DFT results

crystal  symmetry  system  functional  remark  result
Bi at the coincidence interface of Cu(111) with Ti(0001)  -  one solute atom per 0.66 nm², matched at 4:3 surface cells, rotated by 30°, Ti strained by -0.6% and -0.6%  GGA-PBEsol  not checked against measurements; an idealized interface, with no sites tried inside the Ti  impurity segregation energy from substitutional solution in bulk copper, energetically most favourable site (negative if bound) -0.46 eV
clean (110) face of SnO2 in the tetragonal rutile structure  -  etch step *Sn + *OH + HBr(g) → *Sn-Br + H2O(g) (HBr turning OH into H2O; once the site has reacted with 1 HBr), 1.29 nm² cell  HSE06-D3(BJ)//r2SCAN+rVV10  not checked against measurements; a better way to the gas may need less; no saddle was found; sensitive to the slab's thickness  overall energy barrier (largest increase from any state to a subsequent one, including desorption) 2.06 eV
O3* → O2* + O* on Ir(211) precovered with 1.6 hfac nm⁻²  -  1.82 nm² cell, hfac: hexafluoroacetylacetonate  harmonic transition-state theory on rev-vdW-DF2  this method missed its lab check on clean surfaces' barriers; a stray imaginary mode, so a lower structure may lie near; no saddle was found on the path; may be too fast, as any rise to the separated fragments isn't counted  common logarithm of the rate constant of the back reaction in s⁻¹ per site, at 300 °C and unit coverages -11.4
alpha-alumina  R-3c, No. 167  Ga–La complex (GaAl–LaAl), in its lowest form at each charge  HSE  not checked against measurements  change in defect formation energy at -1.5% volumetric strain under hydrostatic deformation, charge state -2, Fermi level at the VBM 780 meV; change in defect formation energy at +1.5% volumetric strain under hydrostatic deformation, charge state -2, Fermi level at the VBM -770 meV; strain-induced shift in formation energy under +2% in-plane biaxial strain on (001), q = -2, E_F = E_VBM -2458 meV; strain-induced shift in formation energy for the lowest-energy defect orientation, uniaxial stress along [100], -1% strain, q = -2, E_F = E_VBM 280 meV; strain-induced shift in formation energy for the lowest-energy defect orientation, uniaxial stress along [100], +1% strain, q = -2, E_F = E_VBM -497 meV
TaN (tantalum nitride)  P-62m, No. 189  Ge hopping between interstitial positions  r²SCAN  not checked against measurements; may not be converged with the cell's size  formation energy of the highest transition state for Ge migration, referenced to bulk Ge 11.75 eV
TiB2  P6/mmm  AlB2-type structure, in tension along [10-10], other stresses relaxed  r²SCAN  -  frequency of the softest non-translational phonon mode in a small supercell under 12.5% tensile strain (negative values denote imaginary modes) 6.29 THz
HfSSe(Se-Hf-S)/SnS2, halfway between AbC AcB and AbC BaC, HfSSe on top and its atoms listed from the bottom  -  sites lettered from the bottom, anions in capitals, strained to a common lattice  HSE06-D3(BJ) on r2SCAN+rVV10 geometries  not checked against measurements; sensitive to the layer spacing, which this method didn't relax  E − E(AbC AcB) 16.11 meV per unit cell
the reaction Rh(EtCp)(chd)* → Rh(cyclo[C(CHCH3)CHCHCHCH])(chd)* + H* on Rh(211) precovered with 1.1 (EtCp) per nm²  -  1.78 nm² cell, chd: 1,3-cyclohexadiene  harmonic transition-state theory on r2SCAN+rVV10//rev-vdW-DF2  the same calculation in rev-vdW-DF2 missed its lab check on clean surfaces' barriers; DFT didn't follow the whole path; the slab's lower magnetic state isn't used; may be too fast, as any rise to the separated fragments isn't counted  log10 of the unblocked reaction probability per gas-surface encounter at 300 °C (no blocking by the layer) 0.0
cubic Y2O3  Ia-3  Ca on Y's site next to a vacancy of O, charge +1, on the Y site with 6 O at 2.28 Å  r²SCAN  such values missed their lab check  initial-state shift in O 1s core-electron binding energy (ΔCEBE) from its perfect-crystal value, for a single atom 3.7 Å from the defect center 0.33 eV; initial-state shift in O 1s core-electron binding energy (ΔCEBE) from its perfect-crystal value, for a single atom 3.8 Å from the defect center 0.28 eV; initial-state shift in O 1s core-electron binding energy (ΔCEBE) from its perfect-crystal value, for a single atom 4.4 Å from the defect center 0.50 eV; initial-state shift in O 1s core-electron binding energy (ΔCEBE) from its perfect-crystal value, for a single atom 5.0 Å from the defect center 0.52 eV; initial-state shift in O 1s core-electron binding energy (ΔCEBE) from its perfect-crystal value, for a single atom 5.3 Å from the defect center 0.59 eV
unsupported (210) thin film of brookite-phase TiO2 with 4 cation layers  -  indexed on a 9.2 × 5.4 × 5.1 Å cell, with 7 H2O taken up on each face per 73 Å² cell  r2SCAN+rVV10  not checked against measurements  mean Bader charge of the cations in cation layer 1, counted inward from the surface and averaged over the two faces 2.35 e; mean Bader charge of the cations in cation layer 2, counted inward from the surface and averaged over the two faces 2.35 e
low quartz (silica)  -  Sn–Sn complex (SnSi–SnSi), charge -1, spin 1/2, about C1 symmetry, nucleus: O with 2 Sn at 1.97 to 2.03 Å, with the most spin  HSE  a lower, rearranged state exists  oxygen-17 hyperfine interaction tensor eigenvalue closest to zero -45.5 MHz; ¹⁷O principal hyperfine coupling constant (middle by magnitude) -45.8 MHz; ¹⁷O principal hyperfine coupling constant (largest in magnitude) -228 MHz; core-polarization contribution to the ¹⁷O isotropic hyperfine coupling constant 51.1 MHz
amorphous In-Zn oxide (In:Zn = 2:1)  -  Zn atom (neighbours O at 1.99, 2.06, 2.08, 2.10 and 2.27 Å; nearest metal In at 2.82 Å), defect-free, quenched sample 4  LAK ΔSCF on r2SCAN geometries  not checked against measurements; a learned potential made the glass  Zn 2p core-level shift (CLS) from the mean Zn binding energy in the pristine film -0.11 eV
GaSb (F-43m) with Si on 1.56% of the Sb sites (2.7×10²⁰ cm⁻³)  -  periodic array of neutral dopants, at the undoped r2SCAN+rVV10 lattice, no spin-orbit coupling  LAK on r2SCAN geometries  not checked against measurements  doped-to-undoped band velocity ratio at the Fermi surface, corrected for supercell band folding 0.99; retained spectral weight (unfolded band, Fermi surface) 99 %; site-projected band weight on Si (Fermi surface) 0.8 %; host band weight on the substitution site before doping (at the Fermi surface) 1.2 %
Ni-Al compound Ni2Al3  P-3m1, No. 164  vacancy-assisted Ta migration, on Ni's site, paired with a vacancy of Ni  RPBE on r2SCAN geometries  the same calculation in r2SCAN missed its lab check; may not be converged with the cell's size; an upper bound  extrinsic diffusion activation energy (fixed vacancy concentration) 0.82 eV
4H-silicon carbide  P6_3mc, No. 186  Mg–P complex (MgSi–PC), 4H polytype, charge 0, spin 1/2, on the quasi-cubic site of C and the quasi-cubic site of Si, about Cs symmetry, nucleus: Si with 4 C at 1.85 to 1.89 Å, 1.85 Å from the atom with the most spin, mean of 2 alike  DD-PBE0 on HSE06 geometries  the isotropic part lacks core polarization  ²⁹Si Fermi contact term 25.5 MHz; anisotropic HF interaction constant b for ²⁹Si (defined by A∥ = a + 2b) -0.36 MHz
Ni3Si  Pm-3m  Re on Si's site, rich limits set by the pure elements or spontaneous vacancies, ignoring other compounds  PBEsol on r2SCAN geometries  not checked against measurements  solution energy of Re under Ni-rich conditions, relative to bulk Re 0.34 eV; solution energy of Re under Si-rich conditions, relative to bulk Re 2.46 eV